Simulation summary

According to rev-vdW-DF2, an ordered monolayer of the silanetriol C10H7F17O3Si (O-H* + R-Si(OH)3 → O-Si(OH)2R* + H2O, R = 1H,1H,2H,2H-perfluorodecyl) on hydroxylated monoclinic HfO2(-111), with 2.3 terminal OH and 2.3 bridging OH per nm² (2.29 molecules per nm², 1 per cell) (remark: this kind of calculation missed its lab check; the silanes aren't cross-linked; protons moved, so the layer isn't quite the equation's product; includes a rearrangement of the surface) has a monolayer thickness (from the uncoated surface's top atom to the molecules', not counting H) of 9.5 Å. At the HSE06 on r2SCAN+rVV10 geometries level, zinc blende AlN with Be on 8.33% of the cation sites and Zr on 8.33% of the cation sites (stress-free, one quasi-random Al40Be4Zr4N48 cell) (remark: not checked against measurements) shows a highest filled level relative to the wurtzite phase's (aligned at the anions) of -0.06 eV and a lowest empty level relative to the wurtzite phase's (aligned at the anions) of -0.26 eV. At the RPBE-D3//r2SCAN+rVV10 level, CHF3 adsorption on clean P4_2/mnm SnO2(110) (coverage 0.78 × 10¹⁴ cm⁻², molecular state) (remark: not checked against measurements; depends on the slab's thickness) shows an adsorption energy (negative if bound) of -0.38 eV. According to PBEsol on r2SCAN geometries, the germanium interstitial (Ge_i) in hexagonal tantalum diboride [#191] (remark: not checked against measurements; it pushes an atom of B off its site) has a solution energy (against bulk Ge) of 9.83 eV. According to DFT-r2SCAN, interfacial In in the Mo(110)/Ta-TaN(0001) coincidence interface (Ta-terminated TaN, WC structure type) (one solute atom per 1.05 nm², with TaN strained 1.4% and -0.7% to fit a 15:14 surface-cell match at 0.4° rotation) (remark: not checked against measurements; an idealized interface, with no sites tried inside the TaN) has a segregation energy from a substitutional site in bulk Mo (negative if bound) (most stable site) of -0.40 eV. According to RPBE//rev-vdW-DF2, the reaction Mo(CH2CHCH2)Cp(CO)2* → Mo(CH2CHCH2)(CO)2* + (Cp)* on Mo(321) precovered with 6.6 CO per nm² (periodic surface cell of 1.67 square nanometres) (remark: an adsorbate's ring lies on the surface, and has nearly left its metal; the barrier may be far too high, as the path may not begin at the reactant's lowest pose; the path may rise further; only an estimate, as no saddle converged) has an activation barrier from the adsorbed reactant of 3.13 eV. According to ωB97M-V//r2SCAN+rVV10, the ligand transfer F* + AlCl(CH3)2 → CH3* + AlFCl(CH3), which hands CH3 to a top Zn atom (originally bonded to 5 F; already with 1 CH3 in place of as many F) on ZnF2 surface with (110) orientation (in-plane supercell area: 1.65 nm2) (remark: not checked against measurements; other bonds change too; the ligand ends on another atom) has a reaction energy (from the separated reactants to the separated products) of 0.04 eV and a desorption energy of the gaseous product of 1.27 eV. According to PBEsol on r2SCAN geometries, Ir_i in a-SiOCN:H (11% H) (charge q = +3, E_F − E_VBM = E_g/2, mean of the per-cell minimum-energy sites) (remark: not checked against measurements; the glass is a bond-switching model; charge or spin leaves the guest in some cells) has a solution energy (against bulk Ir) of 9.09 eV and a solution energy (against a free Ir atom) of 0.72 eV. At the r2SCAN+rVV10 level, the reaction B-O + H2S → B-SH + H-O of one molecule with one B-O bond in borophosphosilicate glass with three B and two P to 14 Si (modelled as Si28B6P4O75) (at one 1.37 Å bond picked for a low transition state, with the attacked B bonded to 3 O, and the leaving O to 1 B and 1 Si at an angle of 118° to the bond, with the molecule beside it, before it reacts) (remark: the glass is a bond-switching model) shows a distance from the attacked B to the leaving O of 1.38 Å, a distance from the attacked B to the molecule's S of 3.25 Å, a distance from the molecule's S to the transferred H of 1.34 Å and a distance from the leaving O to the transferred H of 2.95 Å. At the PBEsol ΔSCF on r2SCAN+rVV10 geometries level, a C atom (in C8H19HfN2O2; bonded to 3 H and C; C-C 1.49 Å) of the adsorbed product of the step O-Hf(NEtMe)3* + AcOH → O-Hf(NEtMe)2(OAc)* + HNEtMe (earlier: Hf(NEtMe)4 binds at O-H and loses NEtMe as HNEtMe) on α-cristobalite SiO2 (101) with silanol number α_OH = 4.9 nm⁻² (single silanols) (θ = 0.61 nm⁻²) (remark: its lab check passed, but had no case like this; the product may have lower forms) shows a core-level C 1s binding energy (from the vacuum level of the adsorbate-free surface, calibrated to one measured line) of 291.03 eV. According to binary-encounter-Bethe (BEB) theory on Hartree-Fock orbitals with an ωB97M-V threshold, gaseous AlMe(iBu) (name: isobutyl(methyl)aluminium) (remark: this method missed its lab check) has a peak total electron-impact ionization cross section of 17.4 Å². At the r2SCAN with HSE06 band edges level, interstitial C in Ga3AlP4 [P-43m] (an ordered alloy) (remark: a lower state may be missing; a charge may not be stable) shows a highest stable charge of 2 e. At the DFT-HSE06 level, the magnesium-oxygen pair (MgC–OC) in cubic diamond (carbon) (charge +1, spin 3/2, about Cs symmetry, nucleus: C with 3 C at 1.50 to 1.51 Å and 1 Mg at 2.04 Å, 4.27 Å from the atom with the most spin) (remark: the ground state is unsure) shows an isotropic ¹³C hyperfine coupling a of 37.6 MHz, an axial ¹³C hyperfine coupling b (A∥ = a + 2b) of 14.2 MHz, a net spin on the atom (in its Voronoi cell) of 0.371 electrons, a net s spin on the atom (in its PAW sphere) of 0.023 electrons and a net p spin on the atom (in its PAW sphere) of 0.230 electrons. At the DFT-HSE06 level, the magnesium-magnesium pair (MgSi–MgSi) in 4H-silicon carbide (4H polytype, charge 0, spin 2, on the hexagonal site of Si and the quasi-cubic site of Si, about C1 symmetry, nucleus: Si with 4 C at 1.84 to 1.88 Å, 3.89 Å from the atom with the most spin) (remark: a state with opposed spins is lower; the ground state is unsure; the isotropic part lacks core polarization) shows an isotropic ²⁹Si hyperfine coupling a of 13.5 MHz and an axial ²⁹Si hyperfine coupling b (A∥ = a + 2b) of 0.25 MHz. According to optB86b-vdW on r2SCAN geometries, platinum incorporated on the molybdenum sublattice (PtMo) in tetragonal dimolybdenum nitride [#141] (remark: not checked against measurements; the host's order may not be its lowest; the perfect host can distort, which makes this less sure; may not be converged with the cell's size) has a solution energy (against bulk Pt and bulk Mo) of 1.15 eV. According to harmonic transition-state theory on rev-vdW-DF2, the reaction SiF4* → SiF3* + F* on Si-terminated Mo3Si(110) precovered with 14.8 F per nm² (1.35 nm² cell) (remark: this method missed its lab check on clean surfaces' barriers; the surface itself rearranges; the layer rearranges into a lower form than its reference; the layer has a lower arrangement that the search missed; the barrier may be too high, as the path starts above the reactants' lowest state; counts from the reactant's rearranged layer; the top may be too high, as its layer is in a higher form than the reactant's; may include a further rebuilding of the surface) has a log10 of the forward rate constant in s⁻¹ (200 °C) of -16.4, a log10 of the forward rate constant in s⁻¹ (300 °C) of -11.7 and a log10 of the forward rate constant in s⁻¹ (400 °C) of -8.3.